Calculated properties

When a Ga atom (bonded to 5 O at 1.86 to 2.02 Å; 2.4 Å from the defect's centre; at the interface) at an O vacancy (charge +2; 0.8 Å into the β-Ga2O3 from the interface) in a stack of Al2O3 (amorphous) on Ga2O3(-201) (β phase) is calculated with r²SCAN ΔSCF on HSE06 geometries (remark: atoms' shifts narrowly missed their lab check; one small model of the interface; the glass has partly ordered; includes a wider rearrangement of the stack), the core-level Ga 2p binding-energy shift (relative to the mean line inside the β-Ga2O3 without the defect) is 1.09 eV.